{"formula": "alpha-molybdic oxide", "case": "Ge_O defect (site 1 of 3), 8.33% Ge-doped", "xc": "LDA", "remark": "doubtful", "net spin magnetisation per cell [μ_B]": 0.231, "largest on-site spin moment [μ_B]": 0.157}
{"formula": "InZnSr4(110)", "sg": "P4/mmm", "case": "film thickness 11.2 Å", "xc": "SOGGA", "computed electronic band gap [eV]": 0.00}
{"formula": "Ga4NP2As(11-20)", "sg": "P3m1", "case": "film thickness 3.7 Å", "xc": "r²SCAN", "mean nearest-neighbour distance [Å]": 2.135, "slab thickness between the outermost nuclei [Å]": 2.775, "shortest interatomic contact [Å]": 1.855}
{"formula": "Cu6ScO8", "sg": "Fm-3m", "xc": "PBEsol+DMFT", "largest persistent d-electron local moment in the paramagnet [μ_B]": 0.552, "largest instantaneous d-electron local moment [μ_B]": 0.901}
{"formula": "Co2Mn3Te6", "sg": "R-3", "xc": "PBEsol", "E_f [eV per atom]": -0.10}
{"formula": "PdCo(0001)", "sg": "R-3m", "case": "film thickness 8.4 Å", "xc": "r²SCAN", "E_vac − EF [eV]": 4.87}
{"formula": "RhLa2CaS6", "sg": "R-3", "xc": "HSE06", "remark": "doubtful: the cells may be in different spin or electronic states, so their differences needn't come from the stated change", "computed electronic band gap [eV]": 0.00}
{"formula": "In3AgAu3Pd2", "sg": "P-62m", "case": "neutral Ag_In defect, cell size N_atoms = 27", "xc": "HSE06", "near-Fermi-level density of states (DOS, window half-width ≈ 0.4 eV) [states/eV per atom]": 0.281}
{"formula": "Sc6Ge2PTe3", "sg": "C2/m", "case": "neutral V_Sc defect (site 1 of 2), 36-atom cell, chemical potentials of the pure elements", "xc": "OFR2", "remark": "doubtful: it includes the strain energy of another functional's geometry", "defect formation enthalpy ΔHf [eV]": 3.50}
{"formula": "AlNiPdHf", "sg": "P-6m2", "xc": "r²SCAN", "a [Å]": 4.156, "c-axis length [Å]": 8.320}
{"formula": "LuCd", "case": "(110) film, about 13 Å thick, with Hg for the outermost Cd", "xc": "WC", "E_vac − EF [eV]": 3.09}
{"formula": "SnPd2Ca(10-10)", "sg": "P63/mmc", "case": "film thickness 11.8 Å", "xc": "r²SCAN", "near-Fermi-level density of states (DOS, window half-width ≈ 0.2 eV) [states/eV per atom]": 0.524}
{"formula": "hafnium tritelluride (HfTe3)", "sg": "P21/m", "case": "Sn_Hf defect, 8.33% Sn-doped", "xc": "rMS-RPBEl", "near-Fermi-level density of states (DOS, window half-width ≈ 0.4 eV) [states/eV per atom]": 0.368}
{"formula": "MgLa2Zn3In4", "sg": "P-4m2", "case": "neutral In vacancy (site 1 of 3), 30-atom cell", "xc": "r²SCAN", "avg. 1NN radial relaxation around the defect (+ outward, − inward) [Å]": -0.108, "largest displacement of a host atom [Å]": 0.121}
{"formula": "Al2Ga3In2Sb7", "sg": "Imm2", "case": "neutral V_Ga defect (site 1 of 3), cell size N_atoms = 28", "xc": "vdW-DF2", "computed energy separation between the highest filled and lowest empty states [eV]": 0.000}
{"formula": "BaSc2Pt2", "sg": "I4/mmm", "case": "neutral Sc vacancy, 25-atom cell", "xc": "r²SCAN", "avg. 1NN radial relaxation around the defect (+ outward, − inward) [Å]": 0.244, "largest displacement of a host atom [Å]": 0.245}
{"formula": "TiHfSe2Te2", "sg": "Cm", "case": "2D slab, 2L", "xc": "rVV10", "near-Fermi-level density of states (DOS, window half-width ≈ 0.2 eV) [states/eV per atom]": 0.280}
{"formula": "TiFePt2", "sg": "P4/mmm", "case": "neutral Fe vacancy, 32-atom cell, from the pure elements", "xc": "r²SCAN", "remark": "doubtful", "defect formation enthalpy ΔHf [eV]": 1.39}
{"formula": "PdU2S4", "sg": "Fdd2", "case": "neutral H_i defect, 28-atom cell, chemical potentials of the pure elements", "xc": "PET-OMat-S+D3(BJ) (machine-learned potential)", "defect formation enthalpy ΔHf [eV]": 0.35}
{"formula": "BiCeLi3As", "sg": "C2/m", "xc": "r²SCAN", "remark": "doubtful: it includes the strain energy of another functional's geometry", "E_f [eV per atom]": -0.90}
{"formula": "Sn4AuSb(110)", "sg": "C2/c", "case": "film thickness 11.4 Å", "xc": "HSE06", "near-Fermi-level density of states (DOS, window half-width ≈ 0.2 eV) [states/eV per atom]": 0.368}
{"formula": "Zn2NbTi", "sg": "P4/mmm", "case": "neutral H_i defect, cell size N_atoms = 32", "xc": "r²SCAN", "largest displacement of a host atom [Å]": 0.078}
{"formula": "Ti4C2AsP(11-20)", "sg": "P-6m2", "case": "film thickness 7.8 Å", "xc": "PBEsol", "E_vac − EF [eV]": 4.05}
{"formula": "Ca4AuBi3", "sg": "P4/mmm", "case": "Hg substituting for Au, 1 in 4", "xc": "r²SCAN", "a [Å]": 5.313, "c-axis length [Å]": 8.293, "mean distance between the dopant and its 8 nearest neighbours [Å]": 3.384, "relative change in volume per atom [%]": 0.714}